DFT results

3C-SiC (space group F-43m), Cl on C's site, net spin 1 μB at charge +2 and 0 μB at charge +1 by HSE06 (remark: such values missed their lab check) → free-to-bound emission linewidth at 0 K (electron capture in charge state +2) 0.26 eV, 0 K emission peak width (FWHM) for capture of a VBM hole by the +1 charge state 0.27 eV